Calculated properties

free-standing HfO2 slab (parent phase: tetragonal P42/nmc, orientation: (101), cation layers: 6), indices based on a 3.6 × 3.6 × 5.2 Å unit cell, no adsorbates, 1 Ba_Hf + 1 V_O per 45 Å² cell, dopants at the slab center
functional: r²SCAN on r²SCAN+rVV10 geometries
remark: not checked against measurements; includes the doped film's leaving its phase
solution energy (taking up rock-salt BaO and giving off monoclinic HfO2): 0.000 eV per Ba
vacuum-level step change abs(ΔE_vac(doped) − ΔE_vac(undoped)): 0.12 eV